Computed values

compound & space group & functional & cell volume per atom [A^3/atom] \\
\hline
Pd3Se4 & Fd-3m, #227 & r²SCAN & 20.9 \\